Simulation summary

[PET-OMat-S (machine-learned potential)] HgCdSeTe (Amm2): lowest zone-center optical phonon frequency (negative if imaginary) = 28.32 cm^-1
[DFT (LDA)] Zr₂Si₃C₄Ge (R3m): N(E) within ~0.2 eV of E_F = 0.191 states/eV per atom
[DFT-PBE] LiWO₃ (Pm3̄m): average volume per atom = 12 Å^3/atom
[DFT-PBE] SrY₂Si₂ (P4mm), uniaxial [001] strain of -2%: average strain perpendicular to the loading direction = 0.693 %
[DFT-PBEsol] Co₂Ni₂Al₃ (R3̄m), biaxially strained by +2.4% in the (0001) plane, cell otherwise fixed (remark: doubtful): total energy per atom referenced to zero strain = 17.48 meV/atom
[DFT-PBE] LaCr₆Sn₅ (R3̄m): average volume per atom = 18 Å^3/atom
[optB88-vdW] TiMoB₃ (Cmcm) (remark: doubtful: it includes the strain energy of another functional's geometry): formation energy from the elements = -0.6 eV atom⁻¹
[DFT-r2SCAN] BaPd2As2 (P4/mmm): N(E) within ~0.2 eV of E_F = 0.322 states/eV per atom